Computed values

[PBEsol ΔSCF on r²SCAN+rVV10 geometries] clean monoclinic HfO2(001) surface, surface Hf atom (bonded to 5 O, and to Cl of the adsorbate; 0.8 Å below the adsorbate-free surface's top heavy atom; Hf-O 1.93 to 2.33 Å, Hf-adsorbate Cl 2.77 Å; one of 2 alike) beside reacted BCl3 (split into BCl2 (on Hf and O) and Cl (on Hf)), θ = 0.95 nm⁻² (remark: its lab check passed, but had no case like this; the surface is metastable, as it has a lower form; other products may be lower; less sure for a transition metal in a compound): Hf 4f7/2 binding energy shift relative to the substrate peak = 0.28 eV